DFT results

With BEEF-vdW on rev-vdW-DF2 geometries, we obtain for an ordered monolayer of the carboxylic acid C13H23F3O2 (R-COOH → RCOO* + ½ H2, R = 12,12,12-trifluorododecyl) on pristine Al(111) (4.84 molecules per nm², 1 per cell) (remark: not checked against measurements) a work function of the uncoated surface of 4.32 eV.
Calculations on an ordered monolayer of the phosphonic acid C12H11O3P (R-PO(OH)2 → RPO3H* + ½ H2, R = biphenyl-4-yl) on pristine Ir(111) (3.93 molecules per nm², 2 per cell) with r2SCAN+rVV10 on rev-vdW-DF2 geometries (remark: not checked against measurements) yield a work function of the uncoated surface of 5.65 eV.
With optB88-vdW on rev-vdW-DF2 geometries, we obtain for an ordered monolayer of the phosphonic acid C6H7O3P (R-PO(OH)2 → RPO3H* + ½ H2, R = phenyl) on pristine Pd(111) (3.81 molecules per nm², 2 per cell) (remark: not checked against measurements; r2SCAN+rVV10's magnetism here may be an artefact; noisy by about 0.05 eV) a work function of the uncoated surface of 5.60 eV.
Calculations on an ordered monolayer of the phosphonic acid C4H11O3P (R-PO(OH)2 → RPO3H* + H*, R = butyl, H* on a surface anion) on clean RuO2(110) surface (3.4 molecules per nm², 2 per cell) with r2SCAN+rVV10 on rev-vdW-DF2 geometries (remark: not checked against measurements; r2SCAN+rVV10's magnetism here may be an artefact) yield a work function of the uncoated surface of 5.62 eV.
Calculations on an ordered monolayer of the thiol C11H22S (R-SH → RS* + ½ H2, R = undec-10-enyl) on pristine Au(111) (3.92 molecules per nm², 2 per cell) with r2SCAN+rVV10 on rev-vdW-DF2 geometries (remark: not checked against measurements; without the herringbone reconstruction) yield a work function of the uncoated surface of 5.30 eV.
Calculations on an ordered monolayer of the carboxylic acid C7HF5O2 (R-COOH → RCOO* + ½ H2, R = pentafluorophenyl) on pristine Ta(110) (3.72 molecules per nm², 2 per cell) with optB88-vdW on rev-vdW-DF2 geometries (remark: not checked against measurements; noisy by about 0.05 eV) yield a work function of the uncoated surface of 4.99 eV.